Task: estimate the PBEsol+U result for CaV$_3$O$_8$ (C2/m, no. 12) (remark: without LO-TO splitting).
Answer: highest zone-center phonon frequency 961 cm-1